Calculations on an O atom (neighbours In at 2.16 Å (which has 4 O), Zn at 2.16 Å (5 O), In at 2.17 Å (5 O), In at 2.37 Å (6 O); 2.69 Å from the defect) at an O vacancy holding one H (charge +1; as H on metal; the missing O was bonded to 3 In and 1 Zn; nearest metals Zn at 1.9 Å, In at 2.0 Å, In at 2.4 Å, In at 2.4 Å and Ga at 3.5 Å) in amorphous InGaZnO4 with LAK on r2SCAN geometries (remark: such values missed their lab check; a learned potential made the glass; the sign means little, as η is near 1) yield a nuclear quadrupole coupling constant C_Q of ¹⁷O of 3.15 MHz and an EFG asymmetry parameter η of 0.91.